Q: What does r2SCAN on r2SCAN+rVV10 geometries give for an Al atom (bonded to 3 Cl, and to O of the surface) of intact adsorbed AlCl3 on Ru(0001), with a quarter layer of O in hcp hollows (2×2) (coverage 0.99 per nm²)?
A: The ground-state q$_{Bader}$(Al) is 2.40 e, the final-state Bader charge of Al, including the core-hole charge is 2.60 e and the extra electrons in the adsorbate's Bader volumes with the core hole relative to the ground state (overestimate of charge transfer) is 0.42.

Task: estimate the transition-state theory on rev-vdW-DF2//r2SCAN+rVV10 result for Mo(CO)6 adsorbed on a full inhibitor layer of hexafluoroacetylacetone (enol) (bound by Hhfac → C5HO2F6* + ½ H2; 2.0 per nm²), less one molecule per cell, on bare W(110) surface (1.48 nm² cell, gas at 10 Pa) (remark: not checked against measurements; with estimated vibrations).
Answer: log10 of the equilibrium fractional coverage of the molecular (non-dissociated) precursor state at 250 °C, ignoring its reactions 0.0